MACE-MPA-0 (machine-learned potential) run on AgCuFePt [I-4m2, #119] finished: atomic volume = 14 A^3/atom